DFT results

Within r2SCAN+rVV10 on rescaled rev-vdW-DF2 geometries, Si-terminated tetragonal MoSi2(112) with subsurface interstitial F (the most weakly bound atom of an adsorbed layer of 4.8 F atoms/nm² (4 per cell), with the others left on the surface, most stable site up to 2.15 Å deep) (remark: the same calculation in rev-vdW-DF2 missed its lab check on pure metals; a host atom moved far off its site) is found to have an energy referenced to fluorine adsorbed on the surface of 3.69 eV.